DFT results

Sr5Au2Bi (I4/mcm) | r²SCAN | N(EF) 0.46 per eV per atom
Sc2VIr5B2 (P4/mbm) | r²SCAN | N(EF) 0.24 per eV per atom
thulium monosulfide (TmS) (Fm-3m) | r²SCAN | N(EF) 0.41 per eV per atom
Ti8Nb2Rh (C2/m) | r²SCAN | N(EF) 1.01 per eV per atom